First-principles data

We ran DFT-PBEsol on tetragonal Ba2RhH5 (space group I4mm, tetragonal) and found that its volume per atom is 16 Å³/atom.
When monoclinic PtCuAl4 (space group C2/m, monoclinic) is calculated with PET-OMat-S (machine-learned potential), the volume per atom is 17 Å³/atom.
We ran PET-OMAD-S (machine-learned potential) on tetragonal BaCaZn (space group P4/mmm, tetragonal) and found that its volume per atom is 34 Å³/atom.
We ran DFT-r2SCAN on tetragonal LaMoO4 (space group I41/amd, tetragonal) and found that its volume per atom is 16 Å³/atom.
When monoclinic In2AlGa3Te5Se (space group Cm, monoclinic) is calculated with PET-OMAD-S+D3(BJ) (machine-learned potential), the volume per atom is 28 Å³/atom.
When SrCaCu4O4 (space group I-4m2) is calculated with DFT-PBEsol, the volume per atom is 14 Å³/atom.
We ran r2SCAN+rVV10 on tetragonal CrCuAl (space group P4/nmm, tetragonal) and found that its volume per atom is 12 Å³/atom.
When trigonal PtNi2Al3 (space group P-3m1, trigonal) is calculated with MACE-MPA-0 (machine-learned potential), the volume per atom is 13 Å³/atom.
We ran DFT-r2SCAN on NbV5Ni2 (space group P-4m2) and found that its volume per atom is 13 Å³/atom.
When monoclinic Sc2Fe2CSn2 (space group C2/m, monoclinic) is calculated with r2SCAN+rVV10, the volume per atom is 17 Å³/atom.
We ran DFT-PBEsol on tetragonal TaNb3Mn2Ru6 (space group I4mm, tetragonal) and found that its volume per atom is 15 Å³/atom.
We ran DFT-r2SCAN on trigonal BV2 (space group P-3m1, trigonal) and found that its volume per atom is 11 Å³/atom.
When monoclinic W5Al (space group C2/m, monoclinic) is calculated with DFT-PBEsol, the volume per atom is 16 Å³/atom.
When monoclinic FePtCu3 (space group Cm, monoclinic) is calculated with EAM (force field), the volume per atom is 12 Å³/atom.
When hexagonal Y3PtIn3Sn2 (space group P-62m, hexagonal) is calculated with r2SCAN+D3(BJ)-ATM, the volume per atom is 24 Å³/atom.
We ran DFT-PBEsol on tetragonal BaCaTe4 (space group P4/nbm, tetragonal) and found that its volume per atom is 33 Å³/atom.
We ran PET-OMat-S (machine-learned potential) on tetragonal DyNi2Si2 (space group I4/mmm, tetragonal) and found that its volume per atom is 15 Å³/atom.
We ran DFT-r2SCAN on rhombohedral Ba3MoO6 (space group R-3, rhombohedral) and found that its volume per atom is 18 Å³/atom.
We ran DFT-r2SCAN on monoclinic Rb2Te5 (space group C2/m, monoclinic) and found that its volume per atom is 40 Å³/atom.
We ran DFT-r2SCAN on orthorhombic HfCoSi3 (space group Cmmm, orthorhombic) and found that its volume per atom is 15 Å³/atom.
When ScGe (space group P21/m) is calculated with DFT-HSE06, the volume per atom is 19 Å³/atom.
When monoclinic Ti6P2O (space group C2/m, monoclinic) is calculated with MACE-MPA-0 (machine-learned potential), the volume per atom is 14 Å³/atom.
When MgSc2Pd3 (space group P4/mmm) is calculated with DFT-PBEsol, the volume per atom is 17 Å³/atom.
When tetragonal Ba2Al2P2N (space group I4/mmm, tetragonal) is calculated with SevenNet-0 (machine-learned potential), the volume per atom is 25 Å³/atom.